Computed values

Task: estimate the HSE06 hybrid DFT result for Au on Si's site next to interstitial vanadium (V, which isn't a vacancy) in diamond cubic Si (Fd-3m) (charge -1, spin 3/2, about C3v symmetry, nucleus: Si with 4 Si at 2.36 to 2.43 Å and 1 V at 2.72 Å, 2.72 Å from the atom with the most spin, mean of 3 alike) (remark: sensitive to the k-mesh; the isotropic part lacks core polarization).
Answer: ²⁹Si A-tensor principal component of least magnitude 0.01 MHz, ²⁹Si principal hyperfine coupling constant (intermediate in magnitude) 7.49 MHz and ²⁹Si A-tensor eigenvalue of greatest magnitude 8.07 MHz

Q: What does HSE06 hybrid DFT give for Zn on the Si site in 3C-SiC (3C polytype, charge 0, spin 1, about C3v symmetry, nucleus: Si with 4 C at 1.84 to 1.90 Å, 3.74 Å from the atom with the most spin, mean of 3 alike) (remark: the isotropic part lacks core polarization)?
A: The ²⁹Si A-tensor principal component of least magnitude is -0.55 MHz, the ²⁹Si principal hyperfine coupling constant (intermediate in magnitude) is -0.72 MHz and the ²⁹Si A-tensor eigenvalue of greatest magnitude is -2.58 MHz.